crystal  system  theory  remark  total energy relative to the AbbA BaC-stacked bilayer [meV per unit cell]
AbbA CbA-stacked antiparallel heterobilayer of MgCl2 on GaS  atomic planes listed from the bottom, A/B/C for anions, layers strained to share one in-plane unit cell  HSE06-D3(BJ) on r²SCAN+rVV10 geometries  not checked against measurements; sensitive to the layer spacing, which this method didn't relax  -0.83